With DFT (r2SCAN), we obtain for C1 N1 Ti2 [Fd-3m] a magnetic moment per atom of 0.00 μ_B/atom.

Calculations on the vanadium manganese beryllium silicide V5MnBeSi [Pmm2] with DFT (r2SCAN) yield a magnetic moment per atom of 0.00 μ_B/atom.

With DFT (r2SCAN), we obtain for tantalum dioxyfluoride (TaO2F) [R32] a magnetic moment per atom of 0.00 μ_B/atom.

With r2SCAN+U, we obtain for Fe11 O32 P8 Ti1 [P-1] a magnetic moment per atom of 0.00 μ_B/atom.

With DFT (r2SCAN), we obtain for the Ni-Ru-Pt compound NiRuPt4 [P3m1] (remark: the magnetic order is undecided) a magnetic moment per atom of 0.00 μ_B/atom.

With r2SCAN+rVV10, we obtain for the Ca-Mg-In compound CaMg3In2 [C2/m] a magnetic moment per atom of 0.00 μ_B/atom.

With DFT (r2SCAN), we obtain for pyrochlore Pt2In2O7 a magnetic moment per atom of 0.00 μ_B/atom.

Calculations on the tungsten oxide W18O53 [P-1] with DFT (r2SCAN) yield a magnetic moment per atom of 0.00 μ_B/atom.

Calculations on the copper magnesium zinc telluride Cu2Mg7Zn19Te27 [Imm2] with DFT (r2SCAN) yield a magnetic moment per atom of 0.00 μ_B/atom.

With r2SCAN+rVV10, we obtain for Au1 Ge8 Sc15 Se32 [C2/m] a magnetic moment per atom of 0.00 μ_B/atom.

With r2SCAN+U+rVV10, we obtain for the nickel molybdenum oxide NiMo2O7 [P-1] a magnetic moment per atom of 0.00 μ_B/atom.

Calculations on H1 N2 Re1 [R3m] with r2SCAN+rVV10 yield a magnetic moment per atom of 0.00 μ_B/atom.